## hexagonal ordered TiSi0.5Ge0.5 in P-6m2, -0.8% biaxial strain in the (0001) plane
r2SCAN results
remark: without LO-TO splitting
highest-frequency Γ mode without LO–TO splitting: 403 cm^-1